bare Mo(110), one impact of a neutral 25 eV Ne atom, incident along the normal, on a line that passes 0.87 Å from Mo at the top and 0.84 Å from Mo 2.1 Å below the top, slab at 0 K
functional: r2SCAN molecular dynamics
remark: one trajectory, not a mean
kinetic energy of the reflected neon atom: 14.16 eV
final-to-initial energy ratio of scattered Ne: 56.6 %
θf (scattered Ne, from normal): 39 deg
change in flight direction of the Ne projectile on reflection: 141 deg